| Crystal | Symmetry | Case | Method | Relative change in volume ΔV/V0 [%] |
|---|---|---|---|---|
| Hf2ZrO6 | P-3m1 | at 5 GPa | r2SCAN | -1.761 |
| Si₃P₄ | P6₃/m, No. 176 | at 2 GPa | PBE | -2.501 |